WTiO5 (space group Pmn21, #31) was studied in revPBE (remark: doubtful: it includes the strain energy of another functional's geometry), where its heat of formation equals -2.37 eV atom⁻¹.